First-principles data

Task: estimate the r2SCAN+rVV10 result for In in P-3m1, #164.
Answer: formation energy 0.04 eV atom⁻¹

Task: estimate the HSE06 result for Ga2Li2GeS6 in Fdd2, #43.
Answer: volume 22.0 Å3/atom